Computed values

[r2SCAN meta-GGA] triclinic Zr7P4 (P-1), As_P defect (site 4 of 4), 1 in 16: ΔE_sub = 0.44 eV
[r2SCAN+D3(BJ)+SOC] monoclinic Nb4SnAuC2 (C2/m) (remark: doubtful: it includes the strain energy of another functional's geometry): excess enthalpy over a mechanical mixture of P63/mmc Nb2AuC and P63/mmc Nb2SnC = -45.95 meV per atom
[GGA-PBEsol] tetragonal ordered Mg0.8Zn0.2Cu (P4/mmm): E_f = -0.07 eV/atom
[DFT-LDA] tetragonal CuAl2Se4 (101) (I-42m), 19.1 Å film (remark: doubtful: it includes the strain energy of another functional's geometry): surface energy σ = 0.79 J/m²
[GGA-PBEsol] tetragonal RhCo4Ga5 (P4/mmm) (remark: doubtful): spin polarization ratio near the Fermi energy = 16.47 %
[r2SCAN meta-GGA] tetragonal Ti3Ir2Pt (101) (P4/mmm), 11.1 Å film: average nearest-neighbor distance ⟨dNN⟩ = 2.593 Å, height difference between the highest and lowest nuclei in the film = 9.979 Å, min. internuclear distance = 2.514 Å
[r2SCAN meta-GGA] rhombohedral Sc4Pd2AgIn (10-10) (R-3m), 5.5 Å film: average nearest-neighbor distance ⟨dNN⟩ = 2.714 Å, height difference between the highest and lowest nuclei in the film = 4.760 Å, min. internuclear distance = 2.531 Å
[r2SCAN+rVV10] Sr2MnTe2F2 (P-4m2), neutral Sr-on-Mn antisite, 28-atom cell, from the pure elements: ΔEf = -1.01 eV
[r2SCAN meta-GGA] monoclinic Hg3Zn3S4Te2 (Cm): mh* (harmonic average over directions) = 0.168 m₀
[MACE-MPA-0+D3(BJ) (machine-learned potential)] Ag2CdGeTe4 (I-4), neutral Ag vacancy (site 1 of 2), 32-atom cell, from the pure elements: ΔEf = 0.20 eV
[vdW-DF2] tetragonal Mg3Au12In (P4/mmm): DOS within ~0.4 eV of EF = 0.310 states/eV per atom
[GGA-PBEsol] tetragonal Sc5As4S (100) (I4/m), 8.5 Å film: DOS within ~0.2 eV of EF = 0.300 states/eV per atom